Simulation summary

amorphous-phase InGaZnO₄, O atom (bonded to 2 In, 1 Ga and 1 Zn at 1.86 to 2.29 Å), pristine, quenched model 1 | HSE06 on r²SCAN geometries (remark: such values missed their lab check; a learned potential made the glass) | quadrupole coupling C_Q of ¹⁷O: -2.27 MHz